First-principles data

Calculations on a SnS-type single-layer SnSiSeTe (top sublayer Si + Te, bottom sublayer Sn + Se) (coherent polarization switching at fixed lattice, s = path length over all atoms) with r2SCAN+rVV10 (remark: not checked against measurements; the gap closes away from the polar form, so it's sensitive to the k-mesh) yield an energy difference ΔE from the initial state, evaluated at s = 0.07 Å of 4.8 meV per 4-atom cell, an energy difference ΔE from the initial state, evaluated at s = 0.18 Å of 33.2 meV per 4-atom cell, an energy difference ΔE from the initial state, evaluated at s = 0.25 Å of 62.9 meV per 4-atom cell, an energy difference ΔE from the initial state, evaluated at s = 0.35 Å of 99.0 meV per 4-atom cell, an energy difference ΔE from the initial state, evaluated at s = 0.43 Å of 119.2 meV per 4-atom cell and an energy difference ΔE from the initial state, evaluated at s = 0.53 Å of 128.5 meV per 4-atom cell.